Calculated properties

1. Cd1 Ga2 O4 [No. 40], N_O (site 1 of 3), substitution level 1/24: r²SCAN+D3(BJ) substitution energy 4.8 eV
2. Heusler MnCo₂Si [No. 225], Li_Co, substitution level 1/16: DFT-HSE06 (remark: doubtful: it includes the strain energy of another functional's geometry) substitution energy 0.8 eV
3. Ni3 Si8 Ti1 [No. 166], Pd_Ni (site 2 of 2), substitution level 1/12: SevenNet-0 (machine-learned potential) substitution energy 0.5 eV
4. ordered In₀.₆Al₀.₄As₀.₂Sb₀.₈ [No. 5], P_Sb (site 3 of 4), substitution level 1/12: DFT-HSE06 substitution energy -0.4 eV
5. MgZn2-type CaCd₂, W_Ca, substitution level 1/12: DFT-HSE06 substitution energy 5.7 eV
6. Sc4IrPt2Zn [R-3m], La substituting for Sc (8-fold site), 1 in 16: DFT-PBEsol substitution energy 1.3 eV
7. Br2 Cd1, Tl_Cd in a sheet, substitution level 1/12: DFT-PBEsol substitution energy 1.3 eV
8. Mo3 S4 Se4 Ti1 [No. 156], Cl_S (site 1 of 4), substitution level 1/16: DFT (LDA) (remark: doubtful: it includes the strain energy of another functional's geometry) substitution energy 1.0 eV